compound	space group	system	theory	remark	result
ScCd3	-	film, in (0001) orientation,, about 10 Å thick	DFT (LDA)	-	work function 4.2 eV
monoclinic ordered Ge0.5Si0.5O2	P21/c	(010) facet, 4.4 Å film	PBE0+D3(BJ)	-	E_vac − E_CBM 4.8 eV
Ta2Ga3	-	film, in (100) orientation,, about 10 Å thick ({310} on the underlying cubic axes), with In for the outermost Ga	DFT (PBEsol)	-	work function 4.2 eV
Nb2AsP	Imm2	(010) surface, 6.9 Å film	PET-MAD-S 1.6 (machine-learned potential)	-	specific surface energy 2.5 J m-2
monoclinic NbWS4	Cm	-	PET-MAD-S 1.6 (machine-learned potential)	doubtful: it includes the strain energy of another functional's geometry	ΔHf -1.1 eV per atom
tetragonal ordered Mg0.5Zn0.5O	P-4m2	-	DFT (PBEsol)	-	Voigt–Reuss–Hill shear modulus 42.32 GPa; isotropic Young's modulus in the Voigt–Reuss–Hill (VRH) scheme 114.7 GPa; elastic tensor component C11 215.0 GPa; elastic tensor component C12 70.70 GPa; elastic tensor component C13 118.9 GPa; elastic tensor component C33 148.8 GPa
tetragonal ordered In0.5Al0.5P	P-4m2	(100) facet, 10.0 Å film	DFT (LDA)	-	E_vac − E_CBM 4.6 eV
Hf4ZrSe10	C2/m	sheet, 1 layer	DFT (LDA)	-	calculated band gap 0.4 eV
germanium arsenide (GeAs)	-	nanosheet	DFT (r2SCAN)	-	E_vac − E_VBM 5.5 eV
tetragonal Ni3AuIn2	I4mm	(100) facet, 7.8 Å film	DFT (PBE)	-	work function 4.5 eV
orthorhombic Ni2GaAs	Pmn21	(100) facet, 3.4 Å film	DFT (PBE)	doubtful: it includes the strain energy of another functional's geometry	specific surface energy 1.0 J m-2
trigonal Al2Cu	P-3m1	neutral C interstitial (C_i), 27-atom cell, Al-rich	DFT (r2SCAN)	doubtful: it includes the strain energy of another functional's geometry	E_f 1.5 eV